Calculated properties

| Compound | Symmetry | Case | Functional | Remark | Result |
|---|---|---|---|---|---|
| BaPdAgBiSb | Pma2 | - | r2SCAN | - | unit cell dimension a 6.897 Å; cell length b 11.23 Å; cell parameter along the c axis 6.909 Å; density 8.466 g/cm^3; average nearest-neighbor distance 2.931 Å; shortest Pd nearest-neighbour distance 2.667 Å |
| C₂₈H₁₆S₂ | P2₁/c | at 3 GPa | HISS | - | computed Eg 2.42 eV |
| CS₂ | R-3c | at 1 GPa | PET-OMAD-S+D3(BJ) (machine-learned potential) | - | volume 21.2 Å3/atom |
| RbBaP | F-43m | - | BLYP | without LO-TO splitting | highest optical phonon frequency at Γ 151 cm^-1 |
| TaMnPd6 | P4/mmm | - | r2SCAN | - | E_f -0.49 eV atom⁻¹ |
| LaAu₂SbAs | P4/nmm | - | AM05 | - | density of states within about 0.2 eV of the Fermi energy 0.349 states/eV per atom |
| Y₃Al₃In₂N₈ | P2/m | - | HSE06 | - | computed Eg 3.03 eV |
| CaMg₂Ru | Cmcm | - | PBEsol+DMFT | - | computed Eg 0.00 eV |